First-principles data

formula & symmetry & case & method & remark & angle between the c axis and the displacement of the defect B atom [deg] \\
\hline
4H-SiC & P63mc & B on Si's site next to interstitial O, 4H polytype, charge -1, Cs symmetry, local vibrational mode: the 3rd highest of 5 & DFT (r2SCAN) & may lie within the host's longitudinal optical band & 88 \\